The reaction [C4H10O3P]* + Ru(tmm)(CO)3 → [C4H10O3P]Ru(tmm)(CO)2* + CO (Ru(tmm)(CO)3 = tricarbonyl(trimethylenemethane)ruthenium) at a full inhibitor layer of butylphosphonic acid (bound by BuPO3H2 + OH* → PC4H10O3* + H2O; 3.4 per nm²) on amorphous SiO2 with 4.1 OH/nm² (lateral cell area: 1.45 nm²) was studied in optB88-vdW//r²SCAN+rVV10 (remark: not checked against measurements; an unconfirmed saddle; one patch of a glass that a learned potential made; the slab has a lower form), where its ETS − E(separated reactants) equals 0.82 eV and its activation energy from the adsorbed state equals 1.79 eV.